Simulation summary

Si on Ga's site near the interface of amorphous Al2O3 on amorphous InGa3Zn2O8, 0.3 Å into the amorphous InGa3Zn2O8 from interface 1, at a site bonded to 4 O
functional: DFT-HSE06
remark: one site in one model; shallow levels aren't counted
thermodynamically stable charge state for all Fermi levels in the gap of amorphous InGa$_{3}$Zn$_{2}$O$_{8}$: 1 e